(110)-oriented Mn5 Nb4 Zr1 surface in P4/mmm, thickness t = 4.3 Å by DFT-PBEsol -> average nearest-neighbor distance 2.447 Å, film thickness measured between the outermost atomic centers 2.464 Å, closest atom–atom distance 2.400 Å
Ga3Al2P5 in C2, (100) surface, 4.3 Å film by DFT-HSE06 -> average nearest-neighbor distance 2.403 Å, film thickness measured between the outermost atomic centers 5.039 Å, closest atom–atom distance 2.268 Å
(001)-oriented Ba2 N3 P1 surface in P-1, thickness t = 18.8 Å by DFT-HSE06 -> average nearest-neighbor distance 1.986 Å, film thickness measured between the outermost atomic centers 17.34 Å, closest atom–atom distance 1.594 Å
In2 Pd1 Zr1, film, in (001) orientation,, thickness t ≈ 10 Å (ordered-cell indices), Al substitution at the outermost In sites by DFT-PBEsol -> average nearest-neighbor distance 2.680 Å, vertical distance between the top and bottom atoms 9.203 Å, substituent–host nearest-neighbor distance in the film 2.605 Å
(110)-oriented Fe2 Mn5 Ni3 surface in P4/mmm, thickness t = 8.1 Å by DFT-PBEsol (remark: doubtful) -> average nearest-neighbor distance 2.379 Å, film thickness measured between the outermost atomic centers 6.358 Å, closest atom–atom distance 2.276 Å
TiNb2V in F-43m, (110) surface, 4.5 Å film by DFT-r2SCAN -> average nearest-neighbor distance 2.603 Å, film thickness measured between the outermost atomic centers 2.211 Å, closest atom–atom distance 2.574 Å
(100)-oriented Au2 Cu1 Sn3 surface in C2/m, thickness t = 13.0 Å by DFT-r2SCAN -> average nearest-neighbor distance 2.696 Å, film thickness measured between the outermost atomic centers 11.77 Å, closest atom–atom distance 2.589 Å
NbOBr2 (niobium oxydibromide) in C2, two-dimensional structure, 1 ML by HSE06+D3 -> average nearest-neighbor distance 2.208 Å, vertical distance between the top and bottom atoms 4.178 Å, unit cell dimension a 3.874 Å, b-axis length 6.980 Å
(100)-oriented Fe1 Mn2 Ni1 surface in I-4m2, thickness t = 7.0 Å by DFT-PBEsol (remark: doubtful) -> average nearest-neighbor distance 2.415 Å, film thickness measured between the outermost atomic centers 5.361 Å, closest atom–atom distance 2.373 Å
PbCdZn2Se4 in I-4, (100) surface, 12.2 Å film by DFT-HSE06 (remark: doubtful: the cells may differ in a second way, such as a distortion that only some of them made, so their differences needn't come from the stated change) -> average nearest-neighbor distance 2.489 Å, film thickness measured between the outermost atomic centers 11.88 Å, closest atom–atom distance 2.310 Å
(100)-oriented Mg2 Mn1 Se3 surface in Imm2, thickness t = 8.4 Å by DFT-HSE06 (remark: not the ground state) -> average nearest-neighbor distance 2.510 Å, film thickness measured between the outermost atomic centers 6.625 Å, closest atom–atom distance 2.484 Å
Pd8AgGa2 in C2/m, (110) surface, 7.6 Å film by DFT-r2SCAN -> average nearest-neighbor distance 2.534 Å, film thickness measured between the outermost atomic centers 7.250 Å, closest atom–atom distance 2.465 Å
ScAu5 in C2/m, (010) surface, 8.1 Å film by DFT-PBEsol -> average nearest-neighbor distance 2.827 Å, film thickness measured between the outermost atomic centers 6.030 Å, closest atom–atom distance 2.793 Å
Ag2 Ba1 Ga1 Ge1, film, in (100) orientation,, thickness t ≈ 9 Å (ordered-cell indices), Zn substitution at the outermost Ag sites by DFT-PBEsol -> average nearest-neighbor distance 2.727 Å, vertical distance between the top and bottom atoms 6.848 Å, substituent–host nearest-neighbor distance in the film 2.488 Å
(010)-oriented Cd2 Mg2 S5 Zn1 surface in Cm, thickness t = 4.0 Å by DFT-HSE06 -> average nearest-neighbor distance 2.341 Å, film thickness measured between the outermost atomic centers 2.584 Å, closest atom–atom distance 2.254 Å
AuCu in Pm-3m, (110) surface, 10.8 Å film by DFT-r2SCAN -> average nearest-neighbor distance 2.640 Å, film thickness measured between the outermost atomic centers 8.680 Å, closest atom–atom distance 2.637 Å